First-principles data

We ran r2SCAN on lead replacing aluminum in Au-Ag-Al compound Au5Ag4Al in P4/mmm, no. 123 (substitution level 1/4) and found that its density of states within about 0.4 eV of the Fermi level is 0.258 states/eV per atom.
We ran r²SCAN+SOC on a neutral Cu-on-Al antisite (next to 7 Al, 3 Cu and 2 Mo) in TaMoCuAl8 in Cm (33-atom cell, from the pure elements) and found that its formation energy is 0.42 eV.
When Cu4ZnCdGe2Se8 in Amm2 is calculated with r2SCAN, the volume is 22.5 Å³/atom.
When a (010) thin film of CuGeSiP3 (ca. 8 Å thick, in the ordered crystal's own setting, outermost P sites occupied by As) is calculated with LDA, the ionization energy is 5.19 eV.